Calculated properties

## BaSrAgBi (space group #216)
r²SCAN results
lowest zone-center optical phonon frequency (negative if imaginary): 52.36 cm⁻¹

## Si2S3O (space group #5), +3% biaxial strain in the (010) plane, other dimensions held
HSE results
lowest zone-center optical phonon frequency (negative if imaginary): 92.54 cm⁻¹

## alpha-ZnP2 (space group P43212), +2% biaxial strain in the (001) plane
GGA-PBEsol results
lowest zone-center optical phonon frequency (negative if imaginary): 58.00 cm⁻¹

## AgCd2AlSe4 (space group I-42m)
HSE results
lowest zone-center optical phonon frequency (negative if imaginary): 38.09 cm⁻¹

## TaP4 (space group #15)
PET-MAD-S 1.6 (machine-learned potential) results
lowest zone-center optical phonon frequency (negative if imaginary): 119.1 cm⁻¹

## Cs2SiP2 (space group Ibam), on the lattice of Cs2GeP2
GGA-PBEsol results
lowest zone-center optical phonon frequency (negative if imaginary): 38.99 cm⁻¹
mean clamped-ion dielectric constant: 5.815
long-wavelength refractive index n∞ averaged over polarisation directions: 2.411

## LuScCu2O2Se2 (space group #99)
GGA-PBEsol results
lowest zone-center optical phonon frequency (negative if imaginary): 50.26 cm⁻¹

## InGa3AsBi3 (space group #38), +1% biaxial strain in the (001) plane
r²SCAN results
lowest zone-center optical phonon frequency (negative if imaginary): 31.23 cm⁻¹

## fluorite-type BaBr2 (space group Fm-3m)
revPBE0 results
lowest zone-center optical phonon frequency (negative if imaginary): 82.05 cm⁻¹

## Zr3C2 (space group #164), -0.75% biaxial strain in the (11-20) plane
GGA-PBEsol results
lowest zone-center optical phonon frequency (negative if imaginary): 126.0 cm⁻¹

## YHgNS (space group #166)
PET-OMat-S+D3(BJ) (machine-learned potential) results
lowest zone-center optical phonon frequency (negative if imaginary): 39.63 cm⁻¹

## HfAg5 (space group #123), -1% biaxial strain in the (001) plane
r²SCAN results
lowest zone-center optical phonon frequency (negative if imaginary): 52.37 cm⁻¹

## LiFe2IO6 (space group R3)
HSE results
lowest zone-center optical phonon frequency (negative if imaginary): 51.30 cm⁻¹

## Mg2NiGa3 (space group Pmm2)
PET-OMat-S (machine-learned potential) results
lowest zone-center optical phonon frequency (negative if imaginary): 41.95 cm⁻¹

## ordered GaTe0.5S0.5 (space group #186), at 2 GPa
r2SCAN+D3(BJ) results
lowest zone-center optical phonon frequency (negative if imaginary): 24.40 cm⁻¹

## BeHgCd2S4 (space group R3m), on the lattice of BeHgZn2S4
r²SCAN results
lowest zone-center optical phonon frequency (negative if imaginary): -32.90 cm⁻¹
mean clamped-ion dielectric constant: 6.085
long-wavelength refractive index n∞ averaged over polarisation directions: 2.467

## zincblende cadmium selenide (space group #216), -3% biaxial strain in the (110) plane
HSE results
lowest zone-center optical phonon frequency (negative if imaginary): 168.7 cm⁻¹

## LiClF2 (space group #166)
r²SCAN results
lowest zone-center optical phonon frequency (negative if imaginary): 128.8 cm⁻¹
mean clamped-ion dielectric constant: 2.564
long-wavelength refractive index n∞ averaged over polarisation directions: 1.601
birefringence (ne − no): 0.420

## TaMoSe3Te (space group P3m1)
optB88-vdW results
lowest zone-center optical phonon frequency (negative if imaginary): 18.02 cm⁻¹

## HfCu2Al (space group #225), on the lattice of TiCu2Al
HSE results
lowest zone-center optical phonon frequency (negative if imaginary): 171.2 cm⁻¹

## Ag2ZnGeTe4 (space group #82)
DFT-LDA results
lowest zone-center optical phonon frequency (negative if imaginary): 30.93 cm⁻¹

## La2ScZrP4 (space group #10)
GGA-PBEsol results
lowest zone-center optical phonon frequency (negative if imaginary): 95.79 cm⁻¹
electron-phonon coupling parameter: 0.213
electronic mean free path ℓ at 300 K: 12.52 nm

## Ca3CdO4 (space group #47), -1% biaxial strain in the (001) plane
r²SCAN results
lowest zone-center optical phonon frequency (negative if imaginary): 110.9 cm⁻¹
mean clamped-ion dielectric constant: 3.927
long-wavelength refractive index n∞ averaged over polarisation directions: 1.982

## Li2HgSiSe2Te2 (space group #42)
PBEsol+D3(BJ) results
lowest zone-center optical phonon frequency (negative if imaginary): 25.32 cm⁻¹

## Fe2Si (diiron silicide) (space group #164)
SevenNet-l3i5 (machine-learned potential) results
lowest zone-center optical phonon frequency (negative if imaginary): 153.8 cm⁻¹

## CaCl2-type platinum dioxide
GGA-PBEsol results
lowest zone-center optical phonon frequency (negative if imaginary): 178.4 cm⁻¹

## ordered Cd0.75Zn0.25S0.75Se0.25 (space group #156)
MACE-MPA-0 (machine-learned potential) results
lowest zone-center optical phonon frequency (negative if imaginary): 29.22 cm⁻¹

## YScIn2N4 (space group #65)
HSE results
lowest zone-center optical phonon frequency (negative if imaginary): 114.7 cm⁻¹

## LuMoO4Cl (space group P-1), +2% biaxial strain in the (001) plane, other dimensions held
r²SCAN results
lowest zone-center optical phonon frequency (negative if imaginary): 65.05 cm⁻¹
mean clamped-ion dielectric constant: 3.525
long-wavelength refractive index n∞ averaged over polarisation directions: 1.878

## MoNi2Al (space group P4/mmm)
DFT-LDA results
lowest zone-center optical phonon frequency (negative if imaginary): 170.2 cm⁻¹

## Nb2NiSi2 (space group #71)
HSE results
lowest zone-center optical phonon frequency (negative if imaginary): 116.2 cm⁻¹

## LaAg5 (space group #191)
optB88-vdW results
lowest zone-center optical phonon frequency (negative if imaginary): -31.51 cm⁻¹